Computed values

a-HfO2 with an OH site density of 6.7 sites/nm², reaction O-H* + Hf(NMe2)4 → O-Hf(NMe2)3* + HNMe2 (Hf(NMe2)4 = tetrakis(dimethylamido)hafnium) at a full inhibitor layer of butyl(dimethylamino)dimethylsilane (bound by SiMe2(nBu)(NMe2) + H* → SiC6H15* + C2H7N; 2.5 per nm²), 10 Pa gas pressure, 1.19 nm² cell | transition-state theory on rev-vdW-DF2//r²SCAN+rVV10 (remark: not checked against measurements; a surface atom is drawn up, over an unknown barrier; an unconfirmed saddle; one patch of a glass that a learned potential made; with estimated vibrations) | log10 of the forward rate constant from the adsorbed state (s⁻¹) at 250 °C -17.9
clean tungsten (110) surface, reaction MoCp2H2 → C10H11Mo* + H* (by C-H scission; MoCp2H2 = bis(cyclopentadienyl)dihydridomolybdenum) at a full inhibitor layer of bis(dimethylamino)dimethylsilane (bound by SiMe2(NMe2)2 → SiC4H12N* + C2H6N*; 1.3 per nm²), 10 Pa gas pressure, 1.48 nm² cell | transition-state theory on rev-vdW-DF2//r²SCAN+rVV10 (remark: not checked against measurements; an unconfirmed saddle; other bonds change too; the inhibitors move aside, over an unknown barrier; the top may be a constrained point on the way into the layer; with estimated vibrations) | log10 of the forward rate constant from the adsorbed state (s⁻¹) at 250 °C 3.5 | log10 of the backward rate constant (s⁻¹) at 250 °C 4.8 | log10 of the reaction probability per impingement at T = 250 °C -8.8
clean copper (111) surface, reaction [C4H9S]* + Ta(NtBu)(NMe2)3 → NMe2* + [C4H9S]Ta(NtBu)(NMe2)2* (Ta(NtBu)(NMe2)3 = (tert-butylimido)tris(dimethylamido)tantalum) at a full inhibitor layer of butanethiol (bound by BuSH → C4H9S* + ½ H2; 6.1 per nm²), less one molecule per cell,, 10 Pa gas pressure, 1.48 nm² cell | transition-state theory on optB88-vdW//r²SCAN+rVV10 (remark: not checked against measurements; a higher saddle may lie on the way; a surface atom is drawn up, over an unknown barrier; an inhibitor lifts off the surface, over an unknown barrier; an unconfirmed saddle; includes a rearrangement of the surface; the top may be a constrained point on the way into the layer; with estimated vibrations) | log10 of the forward rate constant from the adsorbed state (s⁻¹) at 250 °C -9.4
a-SiO2 with an OH site density of 4.1 sites/nm², reaction O-H* + HfCl4 → O-HfCl3* + HCl at a full inhibitor layer of benzoic acid (bound by PhCOOH + OH* → C7H5O2* + H2O; 3.4 per nm²), 10 Pa gas pressure, 1.45 nm² cell | transition-state theory on HSE06-D3(BJ)//r²SCAN+rVV10 (remark: not checked against measurements; one patch of a glass that a learned potential made; the slab has a lower form; with estimated vibrations) | log10 of the forward rate constant from the adsorbed state (s⁻¹) at 250 °C -7.3